Simulation summary

compound; space group; functional; result
Rb2NaRhH6; P-3m1; PBEsol; bulk modulus B 13 GPa
ScAuGaAl4; P4/mmm; PBEsol; formation energy -0.35 eV atom⁻¹